DFT results

At the r2SCAN+rVV10 + harmonic transition-state theory on rescaled rev-vdW-DF2 geometries and vibrations level, near-surface N migration away from the bulk at stepped Ir(211) (N areal density 1.4 nm⁻², from the energetically preferred site 2.15–4.3 Å below the surface to that in the top 2.15 Å) shows a log₁₀[k(200 °C)/s⁻¹] of -6.3, a log₁₀[k(300 °C)/s⁻¹] of -2.9 and a log₁₀[k(400 °C)/s⁻¹] of -0.5. According to a collision-limit estimate on ωB97M(2)//PBE0-D3(BJ), the gas-phase reaction MgMeCl → MgCl + Me (remark: not checked against measurements) has an upper-limit estimate of log10(k∞ / s⁻¹) at T = 200 °C of -11.5, an upper-limit estimate of log10(k∞ / s⁻¹) at T = 300 °C of -6.5 and an upper-limit estimate of log10(k∞ / s⁻¹) at T = 400 °C of -2.9. At the r2SCAN+rVV10 level, Ba-substituted polar orthorhombic Hf0.5Zr0.5O2 with Ba on 3.12% of cation sites and 1.56% of the O sites vacant to compensate it ((001) film, +3% biaxial strain, one Zr16Hf15BaO63 SQS) shows an effective coordination of O atoms of 3.1 and a mean bond length of oxygen atoms of 2.145 angstrom. According to scalar-relativistic MP2, a two-atom system of uncharged Mg and Ni in free space (ΔE = E_pair − ΣE_atom, lowest electronic state identified) (remark: not checked against measurements; less sure, as one determinant describes the pair poorly) has an interaction energy at a separation of 1.2 Å of 20.66 eV. At the PBE0-D3(BJ) on r2SCAN+rVV10 geometries level, the reaction Si-Si + H2O → Si-OH + H-Si of one molecule with one Si-Si bond in a-SiO_x with x = 1.75 (simulation cell: Si40O70) (at one 2.29 Å bond picked for a low transition state and as typical, with the attacked Si bonded to 3 O and 1 Si, and the leaving Si to 3 O and 1 Si at angles of 100°, 109° and 120° to the bond) (remark: not checked against measurements; the glass is a bond-switching model) shows an initial-state energy (molecule next to the bond) referenced to the free gas and the bare glass of 0.30 eV. At the HSE06-D3(BJ)//r2SCAN+rVV10 level, the reaction Si-H* + Hf(NMe2)4 → Si-Hf(NMe2)3* + HNMe2 (Hf(NMe2)4 = tetrakis(dimethylamido)hafnium) on 4H-SiC(0001) surface with each outermost Si atom capped by a single H (supercell area of 0.98 nm²) (remark: not checked against measurements; on the hexagonally stacked one of this polytype's two terraces) shows a reaction energy between isolated reactants and isolated products of -0.05 eV. At the r2SCAN level, GaN (P63mc) (hexagonal wurtzite, hydrostatic pressure held at 8 GPa, shear in the (0001)[1-100] system, other stresses kept at their hydrostatic values, stress and strain zeroed after pressurization) shows a lowest Christoffel eigenvalue ρv² over all propagation directions at 31.5% shear strain of 10.9 GPa. According to r2SCAN ΔSCF, the complex formed by a C dopant on an O site and a H interstitial defect in β-Ga2O3 (charge -1, on the O site with 3 Ga at 1.84 to 1.94 Å, atom: C with 1 H at 1.08 Å and 3 Ga at 1.88 to 1.95 Å, part of the defect) (remark: such values missed their lab check) has an initial-state term of ΔEB(C 1s) (reference: interstitial C, defect charge +4) of -9.94 eV. According to scalar-relativistic MP2, a two-atom system of uncharged N and Cd in free space (ΔE = E_pair − ΣE_atom, lowest electronic state identified) (remark: not checked against measurements) has an interaction energy at a separation of 0.45 Å of 945.2 eV, an interaction energy at a separation of 0.5 Å of 701.3 eV, an interaction energy at a separation of 0.6 Å of 387.4 eV, an interaction energy at a separation of 0.7 Å of 220.8 eV, an interaction energy at a separation of 0.8 Å of 131.4 eV and an interaction energy at a separation of 0.9 Å of 81.08 eV. According to r2SCAN, copper interstitial in amorphous LaAlO3 (mean over the most stable site of each cell) (remark: not checked against measurements; a learned potential made the glass) has a charge-state transition level (2+/+) referenced to the VBM of 1.34 eV and a charge-state transition level (+/-) referenced to the VBM of 3.23 eV. According to RPBE//r2SCAN+rVV10, the reaction SiH2Cl* → SiHCl* + H* (decomposition of an adsorbed fragment; the group's H moves to a surface Si atom that is bonded to its site, and its Si atom bonds to a surface Si atom that is bonded to its site) at neighbouring atoms of two dimers in one row (Si-SiH2Cl and Si-Cl) on Si(001)-(2×1), bare except at the reaction site (surface supercell of 2.36 nm²) (remark: not checked against measurements; a bare dimer is flat rather than buckled in some state; a structure isn't fully relaxed; its electronic state is in doubt) has a reaction energy into the product at the optimal site identified of -0.75 eV. According to ωB97M-V/SMD//B3LYP-D4 with 12 explicit outer waters and a learned potential's vibrations, the aqueous conversion of [Zn(C4H5NO4)(H2O)3] (octahedral, singlet, ligand bound by 1 amine N and 2 carboxyl O) to [Zn(C4H5NO4)(H2O)2] (trigonal bipyramidal, singlet, ligand bound by 1 amine N and 2 carboxyl O) (balanced by liquid water; ligand, in any protonation state: iminodiacetate) (remark: not checked against measurements; unsure by about 10 kJ/mol) has a standard Gibbs energy change (ΔG°, 25 °C) of 23.0 kJ/mol.